DFT results

We ran r2SCAN+D3(BJ) on Ti3TeS5 (Cm) (remark: doubtful: the cell and its end members may not have kept one structure) and found that its energy of mixing from TiTe2 and TiS2 in the R3m structure is -4.867 meV/atom.

When Ti3Te4S2 (P1, no. 1) is calculated with rVV10 (remark: doubtful: the cell and its end members may not have kept one structure), the energy of mixing from TiTe2 and TiS2 in the R3m structure is -5.483 meV/atom.